Simulation summary

## Cl on O's site in amorphous In-Ga-Zn oxide (In:Ga:Zn = 3:2:1)
r²SCAN results
remark: a learned potential made the glass; not checked against measurements; some of the neutral vacancies are shallow in r2SCAN, and may ionise in a larger cell
standard deviation over sites of the Fermi level, counted upwards from the conduction band minimum, at which the ion takes two electrons and parts into a neutral O vacancy and a distant ion (charge +1): 0.29 eV